First-principles data

Compound  Symmetry  System  Method  Remark  Result
diffusion of the interstitial H along the Σ7 (321)[-111] symmetric tilt grain boundary in diamond-cubic Si  -  q = 0 e  HSE06  not checked against measurements  migration barrier Em, [1̄11] direction 1.02 eV; migration barrier Em, [14̄5] direction 1.02 eV; lowest-direction migration energy relative to bulk 0.62 eV; migration barrier in the easiest direction minus the bulk's, plus the segregation energy -0.44 eV
monoclinic P21/c Hf₀.₅Zr₀.₅O₂ with 9.38% cation-site Co doping and 4.69% of O sites vacant for charge compensation  -  zero stress, one Zr₁₅Hf₁₄Co₃O₆₁ special quasirandom structure (SQS)  PBEsol  -  tr(ε^S)/3 (static, relative) 18.6; minimum principal static dielectric constant (clamped, constant strain) 16.3; intermediate principal static κ at fixed strain 19.4; highest principal static relative permittivity at constant strain 20.1
monoclinic HfO2  P21/c  interstitial H, charge -1, atom: Hf with 1 H at 1.99 Å and 7 O at 2.05 to 2.31 Å, 2.0 Å from the defect  HSE06 ΔSCF on r2SCAN geometries  such values missed their lab check, which had only other elements; the frozen core may make Hf's shifts 10 to 20% too large  ΔEB(Hf 4f) relative to the perfect crystal -0.56 eV
YSi  Cmcm  randomly placed Si vacancies, 6.2 per 100 lattice sites, or 12% of the Si sites  r2SCAN on PBEsol geometries  run without spin, though such a defect may be magnetic  rough proportion of the projected density of states (PDOS) at the Fermi energy due to yttrium 90 %; rough proportion of the projected density of states (PDOS) at the Fermi energy due to silicon 10 %
atomic Br adsorbed on Mo(110) precovered with 8.9 C per nm²  -  1.12 nm² cell  r2SCAN+rVV10//rev-vdW-DF2  the same calculation in rev-vdW-DF2 missed its lab check on clean surfaces; the surface itself rearranges; the layer rearranges into a lower form than its reference; the layer has a lower arrangement that the search missed; may include a further rebuilding of the surface  adsorption energy (negative values indicate binding) -4.34 eV; change in adsorption energy relative to the clean surface (positive = weaker binding) -0.11 eV
am-InGaZnO₄ with a surface OH concentration of 6.9 per nm²  -  Si atom (bonded to 3 Cl and Si, and to 2 O of the surface) of intact adsorbed Si2Cl6, 0.86 nm⁻² coverage  r2SCAN+rVV10  one small patch, and a learned potential made the glass; the surface is metastable, as it has a lower form; at best metastable, as a reacted form is lower; a bond of the surface opens  d_min(Si–Cl) 2.22 Å; largest bond length d(Si–Cl) 2.32 Å; r(Si-Si) 2.40 Å; minimum Si–O bond distance to the substrate 1.74 Å; maximum bond length r_max(Si–O_surf) 1.75 Å; height h above the top non-H atom of the adsorbate-free slab -0.1 Å
wurtzite AlN in which Ti replaces 2.08% of the cations and C replaces 2.08% of the anions  -  zero stress, one Al₄₇TiCN₄₇ special quasirandom structure (SQS)  HSE06  not checked against measurements  a-axis lattice parameter 3.114 Å; c-axis length 4.967 Å
HF/ZrN(100), clean surface  -  coverage 0.73 per nm², reacted: split into F (on Zr) and H (on Zr), 1 F-H bond opened  rev-vdW-DF2  the same calculation in r2SCAN+rVV10 missed its lab check  energy change on reactive adsorption of the gas-phase molecule (negative if exothermic) -2.30 eV